Relaxed structures from a DFT study of interstitial C in Al8SbAs7 (F-43m)

They can include metastable forms and reference structures, such as a clean host or a free molecule. Learned potentials proposed many of the starting structures, and made any amorphous part.

A periodic cell (Al32As28CSb4, atomic moments summing to 1 μB), relaxed in r2SCAN with forces of up to 0.13 eV/Å left:
65
Lattice="0 11.485 0 -11.485 0 0 0 0 11.485" pbc="T T T"
As -2.878 2.848 0.014
As -8.575 2.875 0.006
As -11.483 5.706 0.005
As -5.738 11.458 0.023
Sb -5.673 5.84 0.135
Al -7.407 10.177 1.317
Al -1.41 4.256 1.439
Al -10.081 7.145 1.449
Al -4.304 1.416 1.456
Al -10.007 1.537 1.493
Al -7.2 4.25 1.514
Al -1.451 9.998 1.479
Al -3.994 7.284 1.587
As -8.703 0.046 2.898
As -2.781 0.054 2.853
As -5.729 2.848 2.892
As -0.007 2.853 2.891
As -2.777 5.648 2.914
As -8.678 5.663 2.881
C -4.595 8.575 2.881
As -0.003 8.59 2.89
As -6.444 8.707 2.992
Al -3.972 9.874 4.178
Al -7.202 1.435 4.259
Al -1.415 1.441 4.341
Al -9.989 4.165 4.284
Al -4.299 4.287 4.317
Al -1.448 7.178 4.298
Al -10.086 10.033 4.338
Al -7.397 7.021 4.472
Sb -5.667 11.324 5.625
As -8.568 2.819 5.77
As -2.886 2.844 5.764
Sb -11.445 5.681 5.796
As -5.734 5.728 5.755
As -8.701 8.591 5.832
As -2.77 8.56 5.836
As -0.002 11.479 5.775
Al -10.036 1.41 7.194
Al -4.279 1.42 7.206
Al -7.154 4.28 7.198
Al -4.296 7.16 7.196
Al -7.206 9.963 7.224
Al -1.409 10.043 7.229
Al -1.507 4.21 7.267
Al -10.007 7.191 7.327
As -11.467 2.849 8.631
As -5.724 2.849 8.628
As -2.88 5.715 8.637
As -5.728 8.591 8.627
As -0.008 8.592 8.641
As -8.573 11.475 8.606
As -2.887 11.465 8.629
As -8.571 5.708 8.658
Al -1.506 1.481 9.992
Al -1.413 7.139 10.046
Al -7.201 7.22 10.035
Al -9.993 9.984 9.953
Al -7.155 1.418 10.063
Al -10.036 4.286 10.069
Al -4.271 4.266 10.054
Al -4.305 10.021 10.067
As -8.683 8.578 11.448
As -2.785 8.621 11.429
Sb -11.449 0.013 11.465

A periodic cell (Al32As28CSb4, charge +2), relaxed in HSE06 with forces of up to 0.34 eV/Å left:
65
Lattice="0 11.485 0 -11.485 0 0 0 0 11.485" pbc="T T T"
As -2.869 2.925 0.002
Sb -5.822 5.692 0.059
Al -4.046 1.177 1.241
Al -10.053 1.48 1.428
Al -1.388 4.314 1.436
Al -10.057 7.185 1.412
Al -1.453 9.916 1.434
Al -7.176 10.024 1.412
Al -7.41 4.208 1.54
Al -4.295 7.235 1.468
As -2.871 5.748 2.825
As -8.736 11.388 2.786
As -11.463 2.882 2.866
C -6.797 2.879 2.863
As -8.662 5.793 2.901
As -5.751 8.626 2.862
As -0.002 8.585 2.856
As -2.744 11.418 2.871
As -5.166 2.361 3.404
Al -7.7 1.624 4.119
Al -4.246 10.006 4.199
Al -1.371 1.446 4.308
Al -10.056 4.321 4.269
Al -7.171 7.192 4.287
Al -1.543 7.282 4.25
Al -10.108 10.016 4.323
Al -4.046 4.51 4.576
Sb -5.711 0.268 5.487
As -8.592 8.642 5.707
As -2.743 2.882 5.822
As -8.734 2.962 5.841
As -5.763 5.768 5.76
Sb -0.04 5.826 5.766
As -2.922 8.656 5.752
As -0.006 11.482 5.751
Al -7.259 10.094 7.144
Al -10.109 1.428 7.215
Al -4.243 1.552 7.234
Al -7.176 4.335 7.209
Al -4.326 7.207 7.19
Al -9.977 7.286 7.24
Al -1.45 10.063 7.172
Al -1.45 4.317 7.322
As -5.767 8.687 8.549
As -8.596 0.045 8.593
As -5.75 2.888 8.611
As -8.619 5.767 8.607
As -2.902 5.782 8.64
As -0.018 8.633 8.603
As -2.921 11.481 8.581
As 0 2.893 8.652
Al -7.172 1.462 10.042
Al -1.542 1.498 9.953
Al -10.055 4.339 10.047
Al -4.294 4.283 10.001
Al -1.432 7.188 10.049
Al -7.238 7.254 9.98
Al -9.978 9.995 9.952
Al -4.327 10.047 10.031
As -8.662 2.85 11.439
Sb -0.041 11.47 11.413
As 0 5.757 11.476
As -8.62 8.625 11.468
As -2.904 8.597 11.454
As -5.764 11.478 11.47

A periodic cell (Al32As28CSb4, charge +1, net moment 1 μB), relaxed in HSE06 with forces of up to 0.25 eV/Å left:
65
Lattice="0 11.485 0 -11.485 0 0 0 0 11.485" pbc="T T T"
As -8.6 8.61 0.03
Sb -5.665 5.817 0.055
Al -4.312 1.462 1.41
Al -10.052 1.583 1.42
Al -1.413 4.295 1.402
Al -10.08 7.187 1.435
Al -1.453 10.017 1.419
Al -7.379 10.286 1.362
Al -7.199 4.284 1.474
Al -4.033 7.287 1.521
As -2.75 0.121 2.793
C -4.551 8.599 2.834
As -8.78 0.106 2.864
As -11.466 2.927 2.857
As -5.739 2.876 2.853
As -2.806 5.674 2.868
As -8.605 5.773 2.852
As -0.026 8.62 2.858
As -6.29 9.011 3.259
Al -3.766 9.846 4.099
Al -7.253 1.486 4.189
Al -9.932 4.234 4.249
Al -1.373 1.486 4.302
Al -4.315 4.313 4.274
Al -1.451 7.177 4.253
Al -10.122 10.061 4.311
Al -7.372 7.105 4.525
Sb -5.791 11.175 5.419
As -2.906 2.843 5.695
As -5.727 5.749 5.738
As -0.008 0.022 5.758
As -8.559 2.851 5.753
Sb -11.462 5.678 5.756
As -2.739 8.546 5.849
As -8.771 8.614 5.828
Al -4.272 1.378 7.093
Al -10.037 1.437 7.168
Al -1.525 4.207 7.226
Al -7.151 4.304 7.178
Al -4.307 7.165 7.191
Al -7.256 9.948 7.212
Al -1.373 10.051 7.225
Al -10.043 7.179 7.313
As -5.723 2.803 8.536
As -8.565 0.019 8.578
As -11.476 2.867 8.595
As -8.576 5.729 8.637
As -2.865 5.731 8.602
As -5.742 8.609 8.596
As -2.922 11.45 8.563
As -11.458 8.616 8.66
Al -1.536 1.496 9.924
Al -7.157 1.44 10.036
Al -4.258 4.246 9.973
Al -10.046 4.308 10.039
Al -7.203 7.237 10.014
Al -1.408 7.157 10.026
Al -9.93 9.997 9.971
Al -4.325 10.028 10.039
Sb -11.466 0.029 11.391
As -2.803 8.635 11.391
As -5.729 0.009 11.479
As -8.578 2.907 11.456
As -2.869 2.872 11.456
As -11.47 5.738 11.469

A periodic cell (Al32As28CSb4, net moment 2 μB), relaxed in HSE06 with forces of up to 0.12 eV/Å left:
65
Lattice="0 11.485 0 -11.485 0 0 0 0 11.485" pbc="T T T"
As -5.751 0.03 0.025
As 0 5.783 0.001
As -8.605 8.636 0.013
As -2.913 8.611 0.007
Sb -5.82 5.644 0.141
Al -4.078 1.307 1.316
Al -1.401 4.339 1.445
Al -10.074 7.226 1.44
Al -10.033 1.485 1.481
Al -4.289 7.232 1.512
Al -1.481 9.945 1.494
Al -7.186 10.069 1.458
Al -7.488 4.195 1.587
As -11.478 2.898 2.888
C -6.876 2.902 2.877
As -8.701 5.837 2.916
As -2.804 5.823 2.872
As -11.476 8.631 2.89
As -5.755 8.639 2.889
As -8.705 11.431 2.859
As -2.783 11.443 2.896
As -5.032 2.776 3.008
Al -7.5 1.603 4.18
Al -1.397 1.45 4.333
Al -10.032 4.305 4.301
Al -7.186 7.201 4.318
Al -1.499 7.321 4.285
Al -10.075 10.041 4.343
Al -4.284 10.049 4.259
Al -4.078 4.469 4.477
Sb -5.808 0.162 5.624
As -0.001 0.007 5.774
As -8.706 2.923 5.838
As -2.782 2.888 5.825
As -5.751 5.76 5.754
Sb -0.042 5.802 5.794
As -8.597 8.643 5.762
As -2.918 8.668 5.774
Al -10.077 1.438 7.227
Al -4.282 1.526 7.221
Al -7.188 4.327 7.199
Al -4.336 7.205 7.202
Al -7.204 10.067 7.203
Al -1.452 10.074 7.197
Al -1.483 4.29 7.325
Al -9.98 7.274 7.263
As -8.597 0.023 8.627
As -2.92 0.011 8.604
As -11.475 2.894 8.638
As -5.756 2.896 8.629
As -8.604 5.771 8.636
As -5.765 8.639 8.629
As -0.015 8.637 8.631
As -2.913 5.779 8.659
Al -1.497 1.499 9.948
Al -10.074 4.343 10.044
Al -4.29 4.272 10.037
Al -9.982 10.007 9.994
Al -7.184 1.466 10.068
Al -7.213 7.216 10.055
Al -1.453 7.201 10.069
Al -4.337 10.066 10.065
As -8.701 2.866 11.432
As -2.804 2.911 11.445
Sb -0.04 11.476 11.467

A periodic cell (Al32As28CSb4, charge -1, net moment 1 μB), relaxed in HSE06 with forces of up to 0.16 eV/Å left:
65
Lattice="0 11.485 0 -11.485 0 0 0 0 11.485" pbc="T T T"
Sb -11.469 0 0.008
As -8.635 8.604 0.047
As -2.891 8.598 0.007
As -8.547 2.927 0.14
As -0.076 5.719 0.075
Sb -5.786 5.627 0.157
Al -4.045 1.011 1.033
Al -10.011 1.519 1.519
Al -1.582 4.293 1.504
Al -10.106 7.18 1.462
Al -4.27 7.227 1.531
Al -1.442 9.927 1.488
Al -7.217 10.064 1.483
Al -7.222 4.218 1.898
As -4.678 2.894 2.259
As -8.547 0.126 2.915
As -0.057 2.899 2.889
As -11.448 8.636 2.92
As -5.794 8.616 2.898
As -2.818 11.387 2.854
As -8.712 5.832 2.959
As -2.98 5.755 2.993
C -6.208 3.336 3.349
Al -7.17 1.844 4.18
Al -1.535 1.493 4.299
Al -10.077 4.295 4.312
Al -4.688 4.311 4.311
Al -1.551 7.293 4.267
Al -4.307 10.016 4.257
Al -10.042 10.159 4.32
Al -7.252 7.237 4.386
Sb -5.795 0.126 5.66
As -0.055 0.067 5.735
As -3.007 2.944 5.697
As -8.67 2.929 5.793
Sb -0.075 5.801 5.794
As -8.669 8.7 5.794
As -2.923 8.659 5.779
As -5.838 5.839 5.853
Al -10.07 1.463 7.168
Al -4.277 1.51 7.232
Al -1.579 4.262 7.235
Al -7.25 4.358 7.239
Al -4.337 7.196 7.214
Al -7.228 10.076 7.227
Al -1.446 10.073 7.166
Al -10.022 7.263 7.279
As -8.636 0.048 8.632
As -2.884 0 8.598
As -11.44 2.936 8.578
As -5.786 2.886 8.628
As -5.787 8.598 8.612
As -0.04 8.636 8.646
As -8.663 5.774 8.704
As -2.926 5.75 8.662
Al -1.38 1.464 9.875
Al -4.284 4.213 10.047
Al -9.979 9.989 10.006
Al -4.311 9.983 9.99
Al -7.206 1.476 10.093
Al -7.215 7.196 10.092
Al -1.45 7.155 10.078
Al -10.056 4.314 10.161
As -2.746 2.795 11.337
As -5.816 11.338 11.36

A periodic cell (Al32As28CSb4, charge -2), relaxed in HSE06:
65
Lattice="0 11.485 0 -11.485 0 0 0 0 11.485" pbc="T T T"
As -11.471 5.737 0.037
Sb -5.742 5.784 0.02
As -8.56 8.659 0.072
As -2.769 8.654 0.115
Sb -0.091 11.437 0.117
Al -4.564 1.803 1.159
Al -10.026 7.184 1.448
Al -10.012 1.487 1.508
Al -7.312 4.327 1.49
Al -1.417 4.312 1.482
Al -4.228 7.274 1.532
Al -7.036 10.098 1.515
Al -1.554 10.119 1.882
As -3.832 11.278 1.983
As -0.089 2.768 2.92
As -5.819 3.017 2.883
As -8.675 5.744 2.914
As -2.844 5.756 2.909
As -11.411 8.572 2.911
As -8.599 11.479 2.889
As -5.657 8.62 2.996
C -2.38 11.062 3.403
Al -1.521 1.077 4.25
Al -7.188 1.477 4.239
Al -3.901 10.111 4.227
Al -10.037 4.171 4.252
Al -4.278 4.314 4.337
Al -7.139 7.145 4.303
Al -1.453 7.241 4.311
Al -10.009 10.013 4.359
As -8.597 2.845 5.749
As -2.848 2.767 5.673
Sb -5.638 11.458 5.688
Sb -11.462 5.705 5.787
As -5.721 5.737 5.771
As -8.557 8.58 5.774
As -2.843 8.566 5.843
As -11.439 11.435 5.796
Al -10.067 1.42 7.177
Al -1.517 4.172 7.207
Al -7.182 4.321 7.169
Al -4.312 7.18 7.218
Al -7.164 9.995 7.235
Al -1.397 10.014 7.231
Al -4.247 1.492 7.251
Al -9.98 7.241 7.275
As -5.767 2.89 8.603
As -0.004 2.85 8.64
As -8.599 5.744 8.645
As -2.841 5.747 8.572
As -8.668 11.452 8.578
As -2.863 11.473 8.648
As -11.481 8.581 8.694
As -5.678 8.658 8.682
Al -4.275 4.338 9.928
Al -7.302 1.462 9.953
Al -1.509 1.481 10.047
Al -7.232 7.288 10.011
Al -10.075 4.32 10.066
Al -1.466 7.148 10.123
Al -10.014 9.991 10.082
Al -4.257 10.105 10.207
As -5.903 0.088 11.343
As -2.858 3.037 11.397
As -8.647 2.886 11.481

A periodic cell (Al32As28CSb4, charge +2), relaxed in DD-RSH-CAM with forces of up to 0.15 eV/Å left:
65
Lattice="0 11.485 0 -11.485 0 0 0 0 11.485" pbc="T T T"
As -2.868 2.924 0.003
Sb -5.824 5.691 0.06
Al -4.05 1.179 1.244
Al -10.057 1.48 1.429
Al -1.388 4.316 1.434
Al -10.054 7.183 1.411
Al -1.448 9.916 1.432
Al -7.176 10.025 1.414
Al -7.406 4.207 1.541
Al -4.294 7.229 1.467
As -2.868 5.747 2.827
As -8.739 11.387 2.786
As -11.465 2.884 2.867
C -6.797 2.877 2.868
As -8.658 5.792 2.902
As -5.748 8.623 2.861
As -0.001 8.58 2.854
As -2.742 11.416 2.868
As -5.17 2.356 3.405
Al -7.708 1.626 4.121
Al -4.246 10.008 4.198
Al -1.371 1.443 4.308
Al -10.056 4.321 4.27
Al -7.17 7.192 4.289
Al -1.54 7.279 4.252
Al -10.114 10.016 4.321
Al -4.048 4.507 4.574
Sb -5.712 0.276 5.478
As -8.594 8.646 5.706
As -2.921 8.657 5.748
As -2.739 2.884 5.822
As -8.738 2.962 5.845
As -5.761 5.768 5.762
Sb -0.04 5.823 5.763
As -0.007 11.48 5.755
Al -7.255 10.097 7.139
Al -10.113 1.429 7.218
Al -4.244 1.554 7.229
Al -7.175 4.335 7.209
Al -4.326 7.21 7.19
Al -9.978 7.282 7.235
Al -1.452 10.059 7.176
Al -1.446 4.32 7.321
As -5.769 8.687 8.55
As -8.596 0.044 8.59
As -2.921 0.002 8.579
As -5.747 2.89 8.613
As -8.62 5.766 8.608
As -2.905 5.78 8.637
As -0.013 8.631 8.604
As 0 2.896 8.655
Al -7.171 1.461 10.042
Al -1.539 1.498 9.956
Al -4.293 4.285 10.007
Al -1.436 7.19 10.047
Al -7.239 7.252 9.982
Al -9.979 10 9.954
Al -4.326 10.047 10.027
Al -10.055 4.339 10.051
As -8.66 2.848 11.441
Sb -0.041 11.472 11.415
As -0.003 5.761 11.474
As -8.621 8.626 11.468
As -2.905 8.598 11.457
As -5.762 11.475 11.468

A periodic cell (Al32As28CSb4, charge +1, net moment 1 μB), relaxed in DD-RSH-CAM with forces of up to 0.13 eV/Å left:
65
Lattice="0 11.485 0 -11.485 0 0 0 0 11.485" pbc="T T T"
As -8.602 8.613 0.029
Sb -5.663 5.816 0.054
Al -4.311 1.462 1.41
Al -10.057 1.584 1.416
Al -1.412 4.296 1.401
Al -10.079 7.187 1.434
Al -1.451 10.016 1.418
Al -7.378 10.285 1.364
Al -7.2 4.291 1.473
Al -4.033 7.284 1.525
As -2.748 0.12 2.791
C -4.547 8.595 2.84
As -8.784 0.108 2.862
As -11.468 2.927 2.856
As -5.744 2.876 2.851
As -2.803 5.675 2.871
As -8.607 5.774 2.855
As -0.024 8.62 2.858
As -6.284 9.011 3.256
Al -3.76 9.844 4.1
Al -7.255 1.484 4.19
Al -9.938 4.237 4.249
Al -1.375 1.488 4.301
Al -4.318 4.313 4.272
Al -1.445 7.177 4.256
Al -10.122 10.061 4.313
Al -7.367 7.109 4.52
Sb -5.79 11.168 5.411
As -2.908 2.845 5.696
As -5.726 5.75 5.739
As -0.008 0.025 5.758
As -8.562 2.853 5.751
Sb -11.463 5.676 5.757
As -8.772 8.61 5.827
As -2.734 8.545 5.851
Al -4.275 1.375 7.089
Al -10.036 1.436 7.169
Al -1.524 4.208 7.224
Al -7.153 4.305 7.177
Al -4.308 7.167 7.191
Al -7.257 9.948 7.21
Al -1.368 10.05 7.227
Al -10.048 7.176 7.311
As -5.719 2.807 8.534
As -8.565 0.017 8.58
As -11.475 2.868 8.596
As -8.577 5.732 8.637
As -2.865 5.732 8.6
As -5.746 8.608 8.599
As -2.922 11.45 8.56
As -11.458 8.612 8.663
Al -1.534 1.493 9.924
Al -7.155 1.443 10.032
Al -4.255 4.245 9.975
Al -10.044 4.308 10.04
Al -7.204 7.235 10.02
Al -1.412 7.156 10.028
Al -9.936 9.999 9.974
Al -4.326 10.03 10.04
Sb -11.469 0.029 11.394
As -2.807 8.635 11.394
As -5.731 0.011 11.479
As -8.575 2.907 11.457
As -2.865 2.869 11.456
As -11.469 5.739 11.468

A periodic cell (Al32As28CSb4, net moment 2 μB), relaxed in DD-RSH-CAM:
65
Lattice="0 11.485 0 -11.485 0 0 0 0 11.485" pbc="T T T"
As -5.75 0.03 0.025
As 0 5.784 0
As -8.605 8.635 0.015
As -2.912 8.612 0.008
Sb -5.822 5.642 0.142
Al -4.079 1.309 1.318
Al -1.401 4.34 1.445
Al -10.075 7.224 1.44
Al -10.039 1.481 1.477
Al -4.289 7.228 1.51
Al -1.476 9.945 1.491
Al -7.186 10.07 1.459
Al -7.489 4.196 1.587
As -11.478 2.896 2.888
C -6.881 2.904 2.877
As -8.702 5.836 2.919
As -2.803 5.823 2.873
As -11.475 8.63 2.89
As -5.751 8.639 2.888
As -8.707 11.433 2.858
As -2.779 11.442 2.894
As -5.038 2.779 3.006
Al -7.5 1.604 4.18
Al -1.397 1.449 4.335
Al -10.039 4.308 4.303
Al -7.184 7.202 4.318
Al -1.493 7.317 4.285
Al -10.077 10.043 4.343
Al -4.283 10.052 4.26
Al -4.079 4.466 4.475
Sb -5.812 0.161 5.623
As -0.001 0.006 5.777
As -8.707 2.926 5.835
As -2.779 2.89 5.827
As -5.75 5.759 5.754
Sb -0.04 5.806 5.796
As -8.599 8.643 5.761
As -2.918 8.665 5.769
Al -10.077 1.44 7.226
Al -4.282 1.525 7.218
Al -7.186 4.325 7.199
Al -4.335 7.205 7.202
Al -7.204 10.066 7.203
Al -1.456 10.073 7.196
Al -1.476 4.293 7.323
Al -9.982 7.273 7.263
As -8.6 0.023 8.626
As -2.917 0.015 8.605
As -11.475 2.893 8.638
As -5.751 2.896 8.631
As -8.605 5.77 8.634
As -5.765 8.639 8.631
As -0.016 8.639 8.631
As -2.912 5.777 8.658
Al -1.493 1.498 9.953
Al -10.075 4.343 10.045
Al -4.289 4.275 10.041
Al -9.982 10.007 9.996
Al -7.185 1.466 10.068
Al -7.214 7.214 10.055
Al -1.454 7.201 10.068
Al -4.335 10.067 10.064
As -8.702 2.865 11.433
As -2.803 2.911 11.446
Sb -0.04 11.473 11.464

A periodic cell (Al32As28CSb4, charge -1, net moment 1 μB), relaxed in DD-RSH-CAM with forces of up to 0.18 eV/Å left:
65
Lattice="0 11.485 0 -11.485 0 0 0 0 11.485" pbc="T T T"
Sb -11.472 0.002 0.008
As -8.632 8.608 0.047
As -2.89 8.597 0.005
As -8.546 2.928 0.14
As -0.073 5.719 0.073
Sb -5.787 5.628 0.158
Al -4.049 1.016 1.042
Al -10.01 1.52 1.52
Al -1.577 4.295 1.504
Al -10.104 7.182 1.459
Al -4.267 7.229 1.533
Al -1.444 9.927 1.489
Al -7.213 10.066 1.483
Al -7.224 4.217 1.899
As -4.703 2.903 2.251
As -8.547 0.125 2.913
As -0.054 2.899 2.891
As -11.447 8.637 2.918
As -5.793 8.616 2.899
As -2.816 11.391 2.857
As -8.71 5.835 2.958
As -2.979 5.753 2.992
C -6.22 3.34 3.362
Al -7.177 1.841 4.182
Al -1.531 1.493 4.302
Al -10.073 4.294 4.311
Al -4.69 4.306 4.308
Al -1.552 7.294 4.262
Al -4.304 10.016 4.256
Al -10.041 10.158 4.319
Al -7.25 7.237 4.386
Sb -5.797 0.125 5.659
As -0.054 0.064 5.734
As -3.008 2.942 5.696
As -8.672 2.927 5.796
Sb -0.076 5.801 5.792
As -8.669 8.697 5.793
As -2.92 8.659 5.776
As -5.834 5.837 5.85
Al -10.07 1.459 7.17
Al -4.277 1.51 7.234
Al -1.579 4.258 7.235
Al -7.249 4.357 7.237
Al -4.333 7.195 7.212
Al -7.231 10.074 7.229
Al -1.446 10.072 7.168
Al -10.021 7.262 7.28
As -8.634 0.048 8.635
As -2.885 -0.001 8.598
As -11.439 2.934 8.579
As -5.785 2.887 8.628
As -5.786 8.595 8.609
As -0.039 8.636 8.646
As -2.924 5.748 8.66
As -8.662 5.771 8.702
Al -1.386 1.469 9.876
Al -4.282 4.215 10.045
Al -9.98 9.989 10.006
Al -4.311 9.98 9.989
Al -7.203 1.476 10.096
Al -7.218 7.199 10.089
Al -1.449 7.154 10.077
Al -10.055 4.313 10.16
As -2.748 2.799 11.341
As -5.811 11.338 11.36

A periodic cell (Al32As28CSb4, charge -2), relaxed in DD-RSH-CAM:
65
Lattice="0 11.485 0 -11.485 0 0 0 0 11.485" pbc="T T T"
As -11.468 5.738 0.033
Sb -5.741 5.785 0.022
As -8.564 8.656 0.072
As -2.774 8.656 0.117
Sb -0.093 11.442 0.123
Al -4.565 1.808 1.157
Al -10.01 1.483 1.506
Al -7.308 4.327 1.487
Al -1.415 4.314 1.48
Al -10.031 7.184 1.451
Al -4.233 7.273 1.533
Al -7.037 10.099 1.51
Al -1.554 10.118 1.881
As -3.829 11.284 1.987
As -0.09 2.765 2.916
As -5.82 3.017 2.885
As -8.674 5.742 2.91
As -2.847 5.752 2.908
As -11.412 8.576 2.918
As -8.594 11.48 2.89
As -5.66 8.625 2.996
C -2.379 11.058 3.403
Al -1.524 1.076 4.246
Al -7.188 1.479 4.244
Al -3.9 10.11 4.226
Al -10.041 4.173 4.25
Al -4.281 4.314 4.342
Al -7.138 7.142 4.303
Al -1.451 7.232 4.31
Al -10.005 10.016 4.362
As -8.603 2.847 5.749
As -2.848 2.765 5.675
Sb -5.64 11.456 5.678
Sb -11.46 5.701 5.786
As -5.721 5.738 5.777
As -8.552 8.58 5.777
As -2.835 8.568 5.838
As -11.446 11.431 5.795
Al -10.069 1.415 7.174
Al -4.256 1.49 7.246
Al -1.515 4.176 7.205
Al -7.183 4.318 7.169
Al -4.307 7.183 7.215
Al -7.159 10.001 7.233
Al -1.399 10.015 7.24
Al -9.979 7.236 7.27
As -0.003 2.849 8.634
As -5.766 2.891 8.605
As -8.598 5.745 8.645
As -2.845 5.745 8.575
As -8.669 11.45 8.579
As -2.866 11.482 8.648
As -11.472 8.579 8.695
As -5.68 8.654 8.679
Al -4.277 4.338 9.934
Al -7.301 1.461 9.954
Al -1.503 1.48 10.048
Al -7.23 7.285 10.015
Al -10.075 4.318 10.063
Al -1.467 7.15 10.122
Al -10.017 9.997 10.089
Al -4.258 10.106 10.203
As -5.898 0.089 11.344
As -2.853 3.035 11.397
As -8.647 2.886 11.481

A periodic cell (Al32As28CSb4, net moment 2 μB), relaxed in HSE06 with forces of up to 0.25 eV/Å left:
65
Lattice="0 11.485 0 -11.485 0 0 0 0 11.485" pbc="T T T"
Sb -5.837 5.583 0.12
Al -4.074 1.273 1.261
Al -10.047 1.426 1.44
Al -1.395 4.297 1.403
Al -10.078 7.183 1.405
Al -7.184 10.024 1.426
Al -4.288 7.171 1.474
Al -1.488 9.918 1.457
Al -7.512 4.132 1.568
As -5.03 2.941 2.76
As -2.776 5.797 2.845
As -11.476 8.601 2.848
As -8.701 11.392 2.825
C -6.873 2.838 2.865
As -11.478 2.852 2.851
As -8.712 5.79 2.888
As -5.749 8.586 2.853
As -2.803 11.412 2.862
Al -7.475 1.541 4.159
Al -4.286 10 4.229
Al -1.401 1.405 4.295
Al -10.045 4.262 4.275
Al -7.189 7.154 4.284
Al -1.468 7.281 4.258
Al -10.078 10.004 4.304
Al -4.074 4.439 4.428
Sb -5.805 0.097 5.604
As -5.749 5.714 5.719
As -8.607 8.596 5.723
As -2.913 8.616 5.735
As -0.005 11.448 5.739
As -2.803 2.837 5.773
As -8.702 2.874 5.794
Sb -0.038 5.757 5.766
Al -10.079 1.397 7.184
Al -4.286 1.471 7.185
Al -7.186 4.275 7.162
Al -9.984 7.222 7.227
Al -4.333 7.156 7.169
Al -7.217 10.016 7.171
Al -1.453 10.026 7.161
Al -1.49 4.243 7.267
As -5.749 2.848 8.598
As -11.478 2.853 8.586
As -8.603 5.723 8.599
As -2.912 5.722 8.622
As -5.767 8.592 8.592
As -0.018 8.587 8.597
As -8.608 11.463 8.592
As -2.914 11.452 8.571
Al -1.467 1.442 9.906
Al -7.187 1.418 10.03
Al -4.289 4.227 10.015
Al -10.075 4.294 10.004
Al -7.209 7.163 10.024
Al -1.459 7.155 10.034
Al -9.985 9.957 9.963
Al -4.335 10.017 10.028
As -8.712 2.809 11.397
As -2.776 2.856 11.388
As -11.482 5.74 11.444
Sb -0.037 11.418 11.429
As -8.603 8.588 11.464
As -2.914 8.567 11.464
As -5.749 11.467 11.472

A periodic cell (Al32As28CSb4, net moment 2 μB), relaxed in DD-RSH-CAM with forces of up to 0.13 eV/Å left:
65
Lattice="0 11.485 0 -11.485 0 0 0 0 11.485" pbc="T T T"
Sb -5.672 5.881 0.092
Al -7.409 10.223 1.271
Al -4.302 1.456 1.417
Al -10.013 1.578 1.447
Al -1.409 4.298 1.398
Al -10.083 7.186 1.409
Al -1.445 10.045 1.431
Al -7.2 4.297 1.47
Al -3.998 7.326 1.549
As -2.779 0.093 2.811
As -5.731 2.89 2.848
As -8.68 5.706 2.841
C -4.6 8.615 2.845
As -0.005 8.634 2.846
As -8.709 0.087 2.854
As -0.007 2.896 2.851
As -2.776 5.691 2.875
As -6.443 8.746 2.945
Al -3.974 9.915 4.137
Al -7.202 1.472 4.216
Al -9.993 4.21 4.248
Al -1.412 1.48 4.3
Al -4.299 4.326 4.275
Al -1.442 7.217 4.26
Al -10.088 10.074 4.298
Al -7.399 7.061 4.433
Sb -5.663 11.371 5.584
As -0.001 0.035 5.736
As -8.566 2.86 5.726
As -2.884 2.884 5.72
As -5.733 5.77 5.712
Sb -11.446 5.721 5.755
As -8.705 8.631 5.791
As -2.768 8.601 5.793
Al -10.033 1.451 7.153
Al -4.279 1.462 7.166
Al -7.154 4.323 7.155
Al -1.506 4.252 7.224
Al -4.296 7.203 7.155
Al -7.204 10.005 7.175
Al -1.408 10.082 7.188
Al -10.013 7.227 7.284
As -8.57 0.028 8.561
As -2.885 0.02 8.587
As -11.466 2.889 8.588
As -5.727 2.892 8.588
As -8.57 5.75 8.618
As -2.878 5.76 8.594
As -5.731 8.633 8.585
As -0.007 8.635 8.601
Al -9.994 10.028 9.914
Al -7.155 1.455 10.022
Al -1.506 1.522 9.954
Al -10.036 4.326 10.028
Al -4.269 4.31 10.012
Al -1.413 7.181 10.005
Al -7.201 7.26 9.999
Al -4.305 10.06 10.025
Sb -11.447 0.058 11.418
As -8.573 2.916 11.449
As -11.483 5.747 11.448
As -8.685 8.62 11.409
As -2.786 8.663 11.39
As -5.735 0.015 11.466
As -2.879 2.892 11.459

A periodic cell (Al32As28CSb4, atomic moments summing to 1 μB), relaxed in r2SCAN with forces of up to 0.21 eV/Å left:
65
Lattice="0 11.485 0 -11.485 0 0 0 0 11.485" pbc="T T T"
Sb -5.826 5.572 0.124
Al -4.079 1.277 1.267
Al -10.035 1.431 1.445
Al -1.396 4.297 1.406
Al -10.072 7.185 1.405
Al -7.184 10.027 1.425
Al -4.287 7.179 1.476
Al -1.499 9.909 1.464
Al -7.516 4.132 1.569
As -11.48 2.848 2.849
As -5.035 2.945 2.755
As -2.784 5.794 2.841
As -11.476 8.598 2.849
As -8.699 11.389 2.829
C -6.883 2.839 2.866
As -8.708 5.794 2.889
As -5.756 8.587 2.851
As -2.805 11.412 2.864
Al -7.48 1.543 4.16
Al -1.48 7.284 4.25
Al -4.285 9.992 4.223
Al -1.404 1.407 4.296
Al -10.034 4.253 4.265
Al -7.186 7.157 4.287
Al -10.076 10.001 4.306
Al -4.079 4.433 4.424
Sb -5.801 0.099 5.601
As -5.747 5.713 5.718
As -8.606 8.594 5.727
As -2.913 8.618 5.736
As -0.004 11.449 5.737
As -2.805 2.838 5.776
As -8.7 2.873 5.798
Sb -0.039 5.753 5.76
Al -10.076 1.395 7.184
Al -4.284 1.476 7.194
Al -7.183 4.277 7.16
Al -9.981 7.223 7.232
Al -4.335 7.161 7.168
Al -7.212 10.012 7.171
Al -1.451 10.027 7.16
Al -1.495 4.24 7.276
As -5.756 2.848 8.598
As -11.476 2.851 8.586
As -8.597 5.723 8.599
As -2.913 5.731 8.621
As -5.768 8.591 8.597
As -0.015 8.591 8.596
As -2.913 11.449 8.571
As -8.604 11.458 8.589
Al -1.48 1.452 9.902
Al -7.188 1.415 10.03
Al -4.284 4.223 10.004
Al -10.075 4.299 10.002
Al -7.205 7.161 10.025
Al -1.452 7.154 10.033
Al -9.98 9.955 9.961
Al -4.335 10.018 10.028
As -8.71 2.813 11.393
As -2.783 2.861 11.394
As -11.48 5.74 11.45
Sb -0.043 11.423 11.432
As -8.597 8.588 11.462
As -2.913 8.563 11.457
As -5.749 11.468 11.472
